Simulation summary

We ran scalar-relativistic r²SCAN on a pair of neutral P and As atoms in vacuum (lowest-energy electronic solution found, head-on encounter, energy as E_CM) (remark: not checked against measurements) and found that its distance of closest approach at 1 eV is 1.576 Å, its distance of closest approach at 3 eV is 1.526 Å, its distance of closest approach at 10 eV is 1.406 Å, its distance of closest approach at 30 eV is 1.221 Å, its distance of closest approach at 100 eV is 0.949 Å and its distance of closest approach at 300 eV is 0.712 Å.